Computed values

Crystal & Symmetry & Functional & R(450 nm) [%] & R(550 nm) [%] & R(633 nm) [%] & R(650 nm) [%] \\
\hline
rhombohedral Mg$_{4}$PdAg$_{2}$Au & R$\bar{3}$m, rhombohedral & r2SCAN & 76 & 70 & 72 & 73 \\